Simulation summary

Q: What does DFT-r2SCAN give for Li6Zn3(BO3)4 (space group P-1)?
A: The mean Bader atomic volume of lithium is 3.0 Å^3, the mean Bader atomic volume of zinc is 10.8 Å^3, the mean Bader atomic volume of boron is 1.6 Å^3 and the mean Bader atomic volume of oxygen is 16.0 Å^3.

Task: estimate the DFT-r2SCAN result for ThIrSi3 (space group I4mm).
Answer: mean Bader atomic volume of thorium 21.0 Å^3, mean Bader atomic volume of iridium 24.3 Å^3 and mean Bader atomic volume of silicon 14.4 Å^3